Compound & System & Functional & Remark & Transition level above valence band of amorphous InGaZnO4 (+1/0) [eV] \\
\hline
O_i near the amorphous SiO$_2$/amorphous InGaZnO$_4$ interface, model 2 & 6.3 Å into the amorphous InGaZnO4 from interface 2, bonded to 1 Ga + 1 In + 1 Zn at charge +2, bonded to 1 Ga + 1 In + 1 Zn at charge -2 & TASK & one site in one model; the glass itself may hold the carrier; the defect moves or rebonds away from this site; the same calculation in HSE06 missed its lab check & 0.10 \\